Within DFT-r2SCAN, TiVCN (R3m, rhombohedral) is found to have a density of 5.579 g/cm³, a mean distance to the nearest neighbour of 2.085 Å, a lattice constant a of 2.967 Å, a lattice constant c of 14.62 Å and a mean distance from the V site to its 6 nearest neighbours of 2.086 Å.